{"compound": "MoAl", "space_group": "Cmme, #67", "method": "DFT (PBEsol)", "electronic density of states near the Fermi level (within about 0.2 eV) [states/eV per atom]": 0.631, "Fermi velocity averaged over the Fermi surface [10⁵ m/s]": 4.907}
{"compound": "rock-salt HfN", "space_group": "Fm-3m", "method": "DFT-LDA", "electronic density of states near the Fermi level (within about 0.2 eV) [states/eV per atom]": 0.309, "Fermi velocity averaged over the Fermi surface [10⁵ m/s]": 10.82}
{"compound": "Sr₂RuSnO₆", "space_group": "P4/mmm, #123", "system": "4 GPa", "method": "SCAN", "remark": "not the ground state", "electronic density of states near the Fermi level (within about 0.2 eV) [states/eV per atom]": 0.181}
{"compound": "NiAl₂B₆", "space_group": "R3̄m, #166", "method": "r2SCAN meta-GGA", "electronic density of states near the Fermi level (within about 0.2 eV) [states/eV per atom]": 0.265}
{"compound": "OsIrTe₄", "space_group": "P2/m, #10", "method": "r2SCAN meta-GGA", "electronic density of states near the Fermi level (within about 0.2 eV) [states/eV per atom]": 0.827}
{"compound": "WSbBr", "space_group": "P6̄m2, #187", "method": "DFT-LDA", "electronic density of states near the Fermi level (within about 0.2 eV) [states/eV per atom]": 0.804}
{"compound": "Zr₂SSe₂Te", "space_group": "P3m1, #156", "system": "lattice parameters set to Mo₂SSe₂Te values", "method": "DFT-LDA", "electronic density of states near the Fermi level (within about 0.2 eV) [states/eV per atom]": 0.646}
{"compound": "YSbTe4", "space_group": "P-6m2", "system": "at 1.5 GPa", "method": "WC", "electronic density of states near the Fermi level (within about 0.2 eV) [states/eV per atom]": 0.571}
{"compound": "CaMnBiBr", "space_group": "Pmm2", "method": "DFT (PBEsol)", "remark": "not the ground state; doubtful", "electronic density of states near the Fermi level (within about 0.2 eV) [states/eV per atom]": 0.264, "degree of spin polarisation around EF [%]": -54.01}
{"compound": "Co₂ZrSi₆", "space_group": "P3̄m1, #164", "method": "DFT (PBE)", "electronic density of states near the Fermi level (within about 0.2 eV) [states/eV per atom]": 0.309}
{"compound": "GePb₂C₂", "space_group": "R3m, #160", "method": "vdW-DF", "electronic density of states near the Fermi level (within about 0.2 eV) [states/eV per atom]": 0.306}
{"compound": "TaSi", "space_group": "Cmmm, #65", "method": "r2SCAN meta-GGA", "electronic density of states near the Fermi level (within about 0.2 eV) [states/eV per atom]": 0.387, "Fermi velocity averaged over the Fermi surface [10⁵ m/s]": 8.692}